At the r²SCAN+rVV10 level, SrNpBr6 (No. 148) shows a mean atomic volume of 34.9 Å^3/atom.
At the r²SCAN+rVV10 level, Ag3PbCl8 (No. 8) shows a mean Bader effective charge Q_B of Ag of 0.83 e, a mean Bader effective charge Q_B of Pb of 1.34 e and a mean Bader effective charge Q_B of Cl of -0.48 e.